Simulation summary

Q: What does HSE06 hybrid DFT give for a defect pair of Si incorporated on the Al sublattice and Zn incorporated on the Al sublattice in sapphire (Al2O3) (charge +1, spin 1/2, about C1 symmetry, nucleus: O with 3 Al at 1.86 to 1.95 Å and 1 Zn at 2.07 Å, with the most spin)?
A: The isotropic ¹⁷O hyperfine coupling a is -27.3 MHz, the axial ¹⁷O hyperfine coupling b (A∥ = a + 2b) is -34.0 MHz, the quadrupole coupling eQVzz/h of ¹⁷O is -3.40 MHz, the field-gradient asymmetry η is 0.72, the net spin on the atom (in its Voronoi cell) is 0.202 electrons and the net s spin on the atom (in its PAW sphere) is 0.005 electrons.

Task: estimate the r2SCAN on HSE06 geometries result for Pt incorporated on the Zr sublattice in monoclinic ZrO2 (charge +1, spin 1/2, about C1 symmetry, nucleus: O with 1 Pt at 1.96 Å and 2 Zr at 2.06 to 2.18 Å, 2.71 Å from the atom with the most spin) (remark: in a test radical the isotropic part was over 25% off the all-electron value).
Answer: isotropic ¹⁷O hyperfine coupling a -5.70 MHz and axial ¹⁷O hyperfine coupling b (A∥ = a + 2b) -6.96 MHz

Q: What does PBEsol on HSE06 geometries give for a defect pair of C incorporated on the O sublattice and Sn incorporated on the Hf sublattice in m-HfO2 (charge -1, spin 1/2, on the O site with 4 Hf at a mean 2.20 Å, about C1 symmetry, nucleus: O with 4 Hf at 2.14 to 2.23 Å, 2.73 Å from the atom with the most spin) (remark: this charge is never the stable one)?
A: The isotropic ¹⁷O hyperfine coupling a is -5.51 MHz, the axial ¹⁷O hyperfine coupling b (A∥ = a + 2b) is -4.49 MHz, the quadrupole coupling eQVzz/h of ¹⁷O is -0.72 MHz and the net spin on the atom (in its Voronoi cell) is 0.029 electrons.